Calculated properties

## KInF4 (space group Pnma)
DFT-r2SCAN results
rms displacement at 298 K (K, a): 0.143 Å
rms displacement at 298 K (K, b): 0.139 Å
rms displacement at 298 K (K, c): 0.138 Å
rms displacement at 298 K (In, a): 0.113 Å
rms displacement at 298 K (In, b): 0.089 Å
rms displacement at 298 K (In, c): 0.093 Å

## ABW-type LiZnPO$_{4}$·H$_{2}$O
DFT-r2SCAN results
rms displacement at 298 K (Li, a): 0.137 Å
rms displacement at 298 K (Li, b): 0.133 Å
rms displacement at 298 K (Li, c): 0.130 Å
rms displacement at 298 K (Zn, a): 0.105 Å
rms displacement at 298 K (Zn, b): 0.113 Å
rms displacement at 298 K (Zn, c): 0.117 Å

## triclinic Na$_{2}$AlSi$_{3}$O$_{8}$(OH) (space group P$\bar{1}$, No. 2)
DFT-r2SCAN results
rms displacement at 298 K (Na, a): 0.138 Å
rms displacement at 298 K (Na, b): 0.130 Å
rms displacement at 298 K (Na, c): 0.120 Å
rms displacement at 298 K (Al, a): 0.078 Å
rms displacement at 298 K (Al, b): 0.077 Å
rms displacement at 298 K (Al, c): 0.082 Å

## monoclinic GeIrTe (space group P2$_{1}$/c, No. 14)
DFT-r2SCAN results
rms displacement at 298 K (Te, a): 0.061 Å
rms displacement at 298 K (Te, b): 0.059 Å
rms displacement at 298 K (Te, c): 0.061 Å

## tetragonal KSb$_{4}$F$_{13}$ (space group I$\bar{4}$, No. 82)
DFT-r2SCAN results
rms displacement at 298 K (K, c): 0.140 Å
rms displacement at 298 K (K, perpendicular to c): 0.208 Å
rms displacement at 298 K (Sb, c): 0.142 Å
rms displacement at 298 K (Sb, perpendicular to c): 0.133 Å
rms displacement at 298 K (F, c): 0.167 Å
rms displacement at 298 K (F, perpendicular to c): 0.164 Å

## trigonal Sr$_{3}$Al$_{2}$SnO$_{9}$ (space group P$\bar{3}$m1, No. 164)
DFT-r2SCAN results
rms displacement at 298 K (O, c): 0.089 Å
rms displacement at 298 K (O, perpendicular to c): 0.088 Å

## monoclinic CsLuW$_{2}$O$_{8}$ (space group P2/c, No. 13)
DFT-r2SCAN results
rms displacement at 298 K (W, a): 0.082 Å
rms displacement at 298 K (W, b): 0.071 Å
rms displacement at 298 K (W, c): 0.070 Å
rms displacement at 298 K (O, a): 0.105 Å
rms displacement at 298 K (O, b): 0.096 Å
rms displacement at 298 K (O, c): 0.093 Å

## tetragonal K$_{4}$Re$_{2}$OCl$_{10}$ (space group I4/mmm, No. 139)
r²SCAN+rVV10 results
rms displacement at 298 K (Cl, c): 0.155 Å
rms displacement at 298 K (Cl, perpendicular to c): 0.150 Å

## rhombohedral Ba$_{3}$LaInO$_{6}$ (space group R$\bar{3}$c, No. 167)
DFT-r2SCAN results
rms displacement at 298 K (O, c): 0.091 Å
rms displacement at 298 K (O, perpendicular to c): 0.103 Å

## orthorhombic Cs$_{2}$CrO$_{4}$ (space group Pnma, No. 62)
DFT-r2SCAN results
rms displacement at 298 K (O, a): 0.165 Å
rms displacement at 298 K (O, b): 0.169 Å
rms displacement at 298 K (O, c): 0.169 Å

## tetragonal Fe$_{4}$Al$_{3}$Si (space group P4/mmm, No. 123)
DFT-r2SCAN results
rms displacement at 298 K (Fe, c): 0.064 Å
rms displacement at 298 K (Fe, perpendicular to c): 0.070 Å
rms displacement at 298 K (Al, c): 0.074 Å
rms displacement at 298 K (Al, perpendicular to c): 0.066 Å
rms displacement at 298 K (Si, c): 0.065 Å
rms displacement at 298 K (Si, perpendicular to c): 0.060 Å

## wurtzite-stannite Cu2CdGeS4 (space group Pmn21)
DFT-r2SCAN results
rms displacement at 298 K (Ge, a): 0.089 Å
rms displacement at 298 K (Ge, b): 0.088 Å
rms displacement at 298 K (Ge, c): 0.086 Å
rms displacement at 298 K (S, a): 0.099 Å
rms displacement at 298 K (S, b): 0.099 Å
rms displacement at 298 K (S, c): 0.095 Å

## CsH2PO2 (space group Pnma)
DFT-r2SCAN results
rms displacement at 298 K (Cs, a): 0.215 Å
rms displacement at 298 K (Cs, b): 0.195 Å
rms displacement at 298 K (Cs, c): 0.219 Å
rms displacement at 298 K (H, a): 0.378 Å
rms displacement at 298 K (H, b): 0.349 Å
rms displacement at 298 K (H, c): 0.328 Å

## tetragonal NiCoFeF$_{6}$ (space group P4$_{2}$nm, No. 102)
r²SCAN+U results
rms displacement at 298 K (F, c): 0.089 Å
rms displacement at 298 K (F, perpendicular to c): 0.112 Å

## orthorhombic CsBaPS$_{4}$ (space group Pnma, No. 62)
r²SCAN+rVV10 results
rms displacement at 298 K (Cs, a): 0.187 Å
rms displacement at 298 K (Cs, b): 0.138 Å
rms displacement at 298 K (Cs, c): 0.163 Å
rms displacement at 298 K (Ba, a): 0.117 Å
rms displacement at 298 K (Ba, b): 0.132 Å
rms displacement at 298 K (Ba, c): 0.114 Å

## rhombohedral ordered Sr$_{3.5}$Ca$_{0.5}$RhO$_{6}$ (space group R32, No. 155)
DFT-r2SCAN results
rms displacement at 298 K (O, c): 0.078 Å
rms displacement at 298 K (O, perpendicular to c): 0.086 Å